DFT (r2SCAN) run on La₂NiSb (space group Pnma) finished: magnetization M = 0.00 μB per atom
DFT (r2SCAN) run on ordered Mg₀.₅Cd₀.₅GeP₂ (space group I4̄) finished: ρ = 3.79 g/cc, energy above the lowest-energy combination of other phases = 0 meV/atom, E_coh = 3.30 eV atom⁻¹
phonons at Γ and the response to a field (r2SCAN+rVV10) run on La₂PbTe₄ (space group C2/m) finished: static permittivity entered in the AMSET transport calculation = 23.5, effective polar phonon energy = 16 meV
DFT (r2SCAN) run on Hf2PdSb3 (space group P-4m2) finished: formation energy per atom = -0.54 eV atom⁻¹
phonons at Γ and the response to a field (r2SCAN) run on ordered AgIn₀.₅Al₀.₅O₂ (space group P3̄m1) finished: static permittivity entered in the AMSET transport calculation = 9.8, effective polar phonon energy = 63 meV
DFT (r2SCAN) run on AlSiW (space group P3₂12) finished: shear modulus of elasticity = 139 GPa, E-modulus = 341 GPa
HSE06+D3 run on SeSi₂ (space group Pmmn) finished: calculated bandgap energy = 0.15 eV
r2SCAN, averaged at 300 K, over all directions run on perovskite CaHfO₃ finished: ⟨m_h*⟩ = 1.47 m_0
hybrid DFT (HSE06) run on Ba2MgAs2 (space group Ibam) finished: calculated bandgap energy = 1.24 eV
PBEsol with the coupling to phonons run on O₃Sb₄Sr₁₀ (space group I4/mmm) finished: electronic specific heat coefficient γ = 26.35 mJ/(mol K²)
DFT (r2SCAN) run on O₄PdTb₂ (space group P2₁/c) finished: atomic volume = 13.3 Å³ per atom
hybrid DFT (HSE06) run on orthorhombic BeN₂Si (space group Pna2₁) finished: calculated bandgap energy = 6.49 eV
DFT (r2SCAN) run on Hf3GaC (space group Cmcm), (010) surface finished: E_surf = 2.16 J/m^2
r2SCAN+rVV10 run on PPdS (space group Pbcn) finished: atomic volume = 18.1 Å³ per atom
DFT (r2SCAN) run on Mn₃Si₂V₃ (space group R32), (011̄2) surface finished: E_surf = 2.43 J/m^2
DFT (r2SCAN) run on LiSScSe (space group R3m) finished: calculated E_g^dir = 2.40 eV